pyromorphite (lead chloride phosphate) by DFT-r2SCAN -> phosphorus electric field gradient (Vzz) 1.38 ×10²¹ V/m², P quadrupolar asymmetry parameter ηQ 0.65, chlorine electric field gradient (Vzz) 1.61 ×10²¹ V/m², Cl quadrupolar asymmetry parameter ηQ 0.00, size of the Cl NMR quadrupolar coupling CQ 3.19 MHz, highest pure quadrupole resonance frequency of chlorine 1.60 MHz
RbK2IF8 in I-4m2 by DFT-r2SCAN -> rubidium electric field gradient (Vzz) -4.69 ×10²¹ V/m², Rb quadrupolar asymmetry parameter ηQ 0.00, size of the Rb NMR quadrupolar coupling CQ 15.1 MHz, highest pure quadrupole resonance frequency of rubidium 7.57 MHz, iodine electric field gradient (Vzz) -0.21 ×10²¹ V/m², I quadrupolar asymmetry parameter ηQ 0.00